Q: What does r2SCAN+rVV10 give for the band of the symmetric Mo-Cl stretch of Cl bonded to Mo (one mode per cell) at the reacting site before the step O-MoCl4* + SiH4 → O-MoHCl3* + SiH3Cl (earlier: MoCl5 binds at O-H and loses Cl as HCl) on OH-terminated α-cristobalite SiO2(101) with 4.9 single Si-OH groups per nm² (1.6 nm² cell) (remark: such values missed their lab check in r2SCAN+rVV10)?
A: The wave number (harmonic) is 401 cm-1 and the vibrational wavenumber in the harmonic approximation with hydrogen exchanged for deuterium is 402 cm-1.